- HfZrTiGeO8 (space group Pmmm): PBE (remark: doubtful: the cell and its end members may not have kept one structure) energy of mixing from Hf2TiGeO8 and Zr2TiGeO8 in the Pmmm structure 0.054 meV/atom